Computed values

DFT-r2SCAN run on rhombohedral LaZnPO (space group R-3m, no. 166) finished: theoretical density = 5.64 g/cm3, energy relative to the most stable decomposition products = -110 meV atom⁻¹, energy of cohesion = 5.00 eV atom⁻¹
DFT-r2SCAN run on Sr2ThTe4 (space group Cmmm) finished: theoretical density = 5.18 g/cm3, energy relative to the most stable decomposition products = 9 meV atom⁻¹, energy of cohesion = 4.42 eV atom⁻¹
DFT-r2SCAN run on rhombohedral Lu2ZrS (space group R-3m, no. 166) finished: theoretical density = 8.33 g/cm3, energy of cohesion = 5.30 eV atom⁻¹, Fermi-level density of states = 0.874 per eV per atom
r²SCAN+rVV10 run on Cs3Na3Bi2 (space group R-3m) finished: theoretical density = 3.91 g/cm3, energy relative to the most stable decomposition products = 45 meV atom⁻¹, energy of cohesion = 1.83 eV atom⁻¹
DFT-PBEsol run on ScTiN (space group R-3m) finished: theoretical density = 4.31 g/cm3, Fermi-level density of states = 0.66 per eV per atom
DFT-r2SCAN run on LiPtH2 (space group P4/mmm) finished: theoretical density = 9.63 g/cm3, energy relative to the most stable decomposition products = 23 meV atom⁻¹, energy of cohesion = 3.41 eV atom⁻¹, Fermi-level density of states = 0.13 per eV per atom
r²SCAN+rVV10 run on Th2RuSi3 (space group Imm2) finished: theoretical density = 8.80 g/cm3, energy relative to the most stable decomposition products = 51 meV atom⁻¹, energy of cohesion = 6.48 eV atom⁻¹, Fermi-level density of states = 0.45 per eV per atom
r²SCAN+D4 run on trigonal BiGeSBr3 (space group P3m1, no. 156) finished: theoretical density = 5.11 g/cm3, energy relative to the most stable decomposition products = 75 meV atom⁻¹
r²SCAN+rVV10 run on LaNiP (space group P-6m2) finished: theoretical density = 6.67 g/cm3, energy relative to the most stable decomposition products = 20 meV atom⁻¹, energy of cohesion = 5.49 eV atom⁻¹, Fermi-level density of states = 0.42 per eV per atom
DFT-r2SCAN run on rhombohedral barium hexafluoronickelate(IV) (BaNiF6) (space group R-3, no. 148) finished: theoretical density = 4.87 g/cm3, energy relative to the most stable decomposition products = -145 meV atom⁻¹, energy of cohesion = 4.27 eV atom⁻¹
DFT-r2SCAN run on trigonal LiPt3Sn2 (space group P-3m1, no. 164) finished: theoretical density = 13.57 g/cm3, energy relative to the most stable decomposition products = 73 meV atom⁻¹, energy of cohesion = 4.77 eV atom⁻¹, Fermi-level density of states = 0.25 per eV per atom
r²SCAN+rVV10 run on monoclinic SbB5As4O20 (space group C2, no. 5) finished: theoretical density = 3.82 g/cm3, energy relative to the most stable decomposition products = 79 meV atom⁻¹, energy of cohesion = 5.26 eV atom⁻¹
DFT-r2SCAN run on La5Mg (space group C2/m) finished: theoretical density = 5.78 g/cm3, energy relative to the most stable decomposition products = 32 meV atom⁻¹, Fermi-level density of states = 1.40 per eV per atom
r²SCAN+rVV10 run on rhombohedral WMoO6 (space group R3, no. 146) finished: theoretical density = 6.07 g/cm3, energy relative to the most stable decomposition products = 20 meV atom⁻¹, energy of cohesion = 6.13 eV atom⁻¹
r²SCAN+rVV10 run on rhombohedral K2BiCuCl6 (space group R3, no. 146) finished: theoretical density = 3.30 g/cm3, energy relative to the most stable decomposition products = 64 meV atom⁻¹, energy of cohesion = 3.17 eV atom⁻¹
DFT-r2SCAN run on orthorhombic Y3P2Se (space group Immm, no. 71) finished: theoretical density = 4.86 g/cm3, energy relative to the most stable decomposition products = -2 meV atom⁻¹, energy of cohesion = 5.62 eV atom⁻¹, Fermi-level density of states = 0.25 per eV per atom
DFT-r2SCAN run on monoclinic NaPtAs (space group P2_1/c, no. 14) finished: theoretical density = 7.80 g/cm3, energy relative to the most stable decomposition products = 24 meV atom⁻¹, energy of cohesion = 3.80 eV atom⁻¹, Fermi-level density of states = 0.108 per eV per atom
r²SCAN+D4 run on monoclinic Cd3Sb2S4Br4 (space group C2/m, no. 12) finished: theoretical density = 4.91 g/cm3, energy relative to the most stable decomposition products = 22 meV atom⁻¹
DFT-r2SCAN run on hexagonal Hf2ZrS (space group P-6m2, no. 187) finished: theoretical density = 9.72 g/cm3, energy relative to the most stable decomposition products = 97 meV atom⁻¹, energy of cohesion = 6.17 eV atom⁻¹, Fermi-level density of states = 0.41 per eV per atom
optB86b-vdW run on orthorhombic cadmium iodide (CdI2) (space group Pmma, no. 51) finished: theoretical density = 5.58 g/cm3, energy relative to the most stable decomposition products = 28 meV atom⁻¹ [measured: CdI2 (phase not stated): density 5.7 g/cm³ (298 K)]
r²SCAN+rVV10 run on SiO2 (space group Pmn21) finished: theoretical density = 2.24 g/cm3, energy relative to the most stable decomposition products = 27 meV atom⁻¹, energy of cohesion = 6.53 eV atom⁻¹ [measured: SiO2 (hexagonal): density 2650 kg/m³, or 2.65 g/cm³ (298 K); SiO2 (phase not stated): cohesive energy 6.41 eV per atom]
DFT-r2SCAN run on orthorhombic zirconium disilicide (ZrSi2) (space group Cmcm, no. 63) finished: theoretical density = 4.88 g/cm3, energy relative to the most stable decomposition products = -4 meV atom⁻¹, Fermi-level density of states = 0.22 per eV per atom [measured: density 4.88 g/cm³ (orthorhombic, theoretical density)]
DFT-PBEsol run on tetragonal LaScSb (space group I4/mmm, no. 139) finished: theoretical density = 6.12 g/cm3, Fermi-level density of states = 1.31 per eV per atom
DFT-r2SCAN run on Ag2AlBS4 (space group Pc) finished: theoretical density = 4.23 g/cm3, energy relative to the most stable decomposition products = 33 meV atom⁻¹, energy of cohesion = 4.03 eV atom⁻¹
DFT-r2SCAN run on tetragonal RbAlTe2 (space group I-42d, no. 122) finished: theoretical density = 4.03 g/cm3, energy of cohesion = 3.16 eV atom⁻¹
DFT-r2SCAN run on CsNi2Sb2 (space group C2/m) finished: theoretical density = 5.97 g/cm3, energy relative to the most stable decomposition products = 42 meV atom⁻¹, energy of cohesion = 3.32 eV atom⁻¹, Fermi-level density of states = 0.40 per eV per atom
DFT-r2SCAN run on monoclinic Sc4Pd3Si5 (space group Pm, no. 6) finished: theoretical density = 5.41 g/cm3, energy of cohesion = 5.20 eV atom⁻¹, Fermi-level density of states = 0.544 per eV per atom
DFT-r2SCAN run on cubic CuGaAl (space group F-43m, no. 216) finished: theoretical density = 5.69 g/cm3, energy relative to the most stable decomposition products = -9 meV atom⁻¹, energy of cohesion = 3.61 eV atom⁻¹, Fermi-level density of states = 0.25 per eV per atom
DFT-r2SCAN run on cubic Li7Hg (space group Fm-3m, no. 225) finished: theoretical density = 2.81 g/cm3, energy of cohesion = 1.56 eV atom⁻¹
r²SCAN+D4 run on WMoAs2Te2 (space group P63mc), no spin finished: theoretical density = 8.47 g/cm3
r²SCAN+rVV10 run on trigonal TaSeS (space group P-3m1, no. 164) finished: theoretical density = 7.77 g/cm3, energy of cohesion = 5.75 eV atom⁻¹, Fermi-level density of states = 0.541 per eV per atom
DFT-r2SCAN run on Th2PtC2 (space group I4/mmm) finished: theoretical density = 12.38 g/cm3, energy relative to the most stable decomposition products = 50 meV atom⁻¹, energy of cohesion = 7.27 eV atom⁻¹, Fermi-level density of states = 0.28 per eV per atom